clean Si(001)-2×1, strained by +1.5% in its plane, reaction Ga (adatom) + Si (top layer) → Ga (top layer) + Si (adatom) (incorporation of an adatom), 2.44 nm² cell by r²SCAN+rVV10 (remark: not checked against measurements) -> incorporation energy (negative if favourable) -0.01 eV